{"compound": "3C-silicon carbide", "space_group": "F-43m", "system": "Zn_Si defect, 3C polytype, charge 0, spin 1, about C3v symmetry, nucleus: C with 3 Si at 1.84 Å and 1 Zn at 1.96 Å, 3.36 Å from the atom with the most spin", "method": "DD-PBE0 on HSE06 geometries", "isotropic ¹³C hyperfine coupling a [MHz]": -2.91, "axial ¹³C hyperfine coupling b (A∥ = a + 2b) [MHz]": -1.18, "net spin on the atom (in its Voronoi cell) [electrons]": 0.034}
{"compound": "C", "space_group": "Fd-3m", "system": "Mg on C's site next to a vacancy of C, charge -3, spin 1/2, about Ci symmetry, nucleus: C with 4 C at 1.53 to 1.55 Å, 2.42 Å from the atom with the most spin, mean of 2 alike", "method": "r2SCAN on HSE06 geometries", "remark": "in a test radical the isotropic part was over 25% off the all-electron value", "isotropic ¹³C hyperfine coupling a [MHz]": 11.7, "axial ¹³C hyperfine coupling b (A∥ = a + 2b) [MHz]": 2.06}